Calculated properties

| crystal | symmetry | system | theory | remark | result |
|---|---|---|---|---|---|
| spinel CuTi2S4 | - | under biaxial strain of +1% in the (001) plane | r²SCAN | - | energy relative to the unstrained cell 1.450 meV/atom; mean in-plane stress, positive in tension 1.391 GPa |
| In2GaAlO6 | P-6m2 | +1.5% shear strain between [0001] and [11-20] | MACE-MPA-0 (machine-learned potential) | - | energy relative to the unstrained cell 0.814 meV/atom; shear stress 1.493 GPa |
| Ba2ZrTiO6 | P4/mmm | sheared by +2.25% between the [001] and [100] axes | PBEsol | - | energy relative to the unstrained cell 2.208 meV/atom; shear stress 2.307 GPa |
| Sn2GeTe3 | P-3m1 | +1% [0001] uniaxial strain | PBEsol | doubtful | energy relative to the unstrained cell 0.387 meV/atom |
| W4Mo3 | Fmmm | under biaxial strain of +0.5% in the (001) plane | PET-OMat-S (machine-learned potential) | - | energy relative to the unstrained cell 1.212 meV/atom; mean in-plane stress, positive in tension 2.353 GPa |
| Ti2GeSi3 | P2/c | +1% biaxial strain in the (001) plane | PET-OMat-S (machine-learned potential) | - | energy relative to the unstrained cell 2.314 meV/atom; mean in-plane stress, positive in tension 2.481 GPa |
| BaSrHfTiO6 | Cm | +2% [001] uniaxial strain, lateral dimensions fixed | PBE | doubtful: the reference from which the result counts may be unsound | energy relative to the unstrained cell 4.176 meV/atom |
| Sn3SSe2 | Cmmm | sheared by +1.2% between the [100] and [001] axes | SevenNet-l3i5 (machine-learned potential) | - | energy relative to the unstrained cell 0.148 meV/atom; shear stress 0.147 GPa |
| YSc2InN4 | Pmm2 | +2.4% biaxial strain in (001), no Poisson relaxation | SevenNet-0 (machine-learned potential) | - | energy relative to the unstrained cell 18.82 meV/atom; mean in-plane stress, positive in tension 9.470 GPa |
| InAlN2 | R-3m | under biaxial strain of +0.5% in the (0001) plane | PBEsol | - | energy relative to the unstrained cell 0.734 meV/atom; mean in-plane stress, positive in tension 2.477 GPa |
| InGa2Al3N6 | Cm | +1% [001] uniaxial strain | PET-OMAD-S (machine-learned potential) | - | energy relative to the unstrained cell 1.047 meV/atom; uniaxial stress, positive in tension 2.953 GPa |
| orthorhombic dicalcium silicide | - | -2% [010] uniaxial strain | r²SCAN | - | energy relative to the unstrained cell 2.154 meV/atom; uniaxial stress, positive in tension -1.222 GPa |